BAl2As3 (P3m1) by HSE06@PBE → calculated Eg (direct) 1.152 eV